DFT results

r²SCAN predicts that hexagonal CdBaOS(11-20) surface (P6_3mc) (t_film = 6.3 Å) has an electron affinity of 2.33 eV.
LDA gives tantalum replacing uranium (TaU) in cubic Cu4AgU (F-43m) (1 out of 4) (remark: not the ground state) a density of states within about 0.4 eV of the Fermi level of 1.283 states/eV per atom, a spin polarisation near the Fermi level of 63.62 %, a net spin moment of the cell of 4.396 μB and a largest spin moment on one atom of 1.577 μB.
PET-MAD-S 1.6 (machine-learned potential) predicts that TiRhZn (P-3m1) (remark: without LO-TO splitting) has a highest zone-center phonon frequency of 256 cm-1.
HSE06 gives rhombohedral Sn2Pb2MgS5(11-20) surface (R3m) (t_film = 6.0 Å) a surface energy of 0.40 J/m2.
HSEsol predicts that tetragonal Ag5F4Br(100) surface (I4/m) (t_film = 3.9 Å) has an ionization energy of 6.23 eV.
SevenNet-0 (machine-learned potential) gives lithium replacing nickel (LiNi) in gamma′-AlNi3 (1 out of 24) a substitution energy of 0.01 eV.
rev-vdW-DF2 gives the (100) surface of Sc2Pd2Sn (P4/mbm) (15.0 Å film) (remark: doubtful: it includes the strain energy of another functional's geometry) a surface energy of 1.54 J/m2.
r2SCAN+D3(BJ) gives arsenic replacing sulfur (AsS) in rhombohedral Ga2SeS (R-3m) (1 out of 8) a lattice constant a of 3.710 Å, a lattice constant c of 46.46 Å, a mean distance from the doped site to its 3 nearest neighbours of 2.390 Å and a change in volume per atom of -0.027 %.
HSE06 predicts that rhombohedral Sn2CuAu(11-20) surface (R-3) (t_film = 11.0 Å) has a work function of 4.42 eV.
HSE06 gives the (100) surface of FeIr2 (C2/m) (14.0 Å film) (remark: not the ground state) a net magnetic moment of 1.36 μB/atom.
LDA gives monoclinic CoFe3B4 (Cm) (remark: doubtful: it includes the strain energy of another functional's geometry) an energy of mixing from FeB and CoB in the Cmcm structure of 7.683 meV/atom.
MACE-MPA-0 (machine-learned potential) predicts that orthorhombic Ni3Cr3Ca2SrP6 (F222) has a formation energy of -0.77 eV/atom.
PBEsol predicts that a neutral Ge-on-Pd antisite in PdGeTe (P213) (24-atom cell) has a density of states within about 0.4 eV of the Fermi level of 0.348 states/eV per atom.
vdW-DF2 gives orthorhombic NiCuSbS3(010) surface (P2_12_12_1) (t_film = 3.7 Å) (remark: doubtful: it includes the strain energy of another functional's geometry) a surface energy of 0.41 J/m2.
MS0 predicts that a film with its surfaces parallel to the (0001) planes of ZnMg4Ca2 (≈15-Å-thick layer, indices in the ordered crystal's lattice basis) has a work function of 3.73 eV.
EAM (force field) gives rhombohedral Cu2NiCo2 (R-3m) a shear modulus (Hill average) of 63.44 GPa, a Young's modulus (Hill average) of 166.6 GPa, an elastic constant C11 of 263.2 GPa, an elastic constant C12 of 107.5 GPa, an elastic constant C13 of 80.66 GPa and an elastic constant C33 of 270.6 GPa.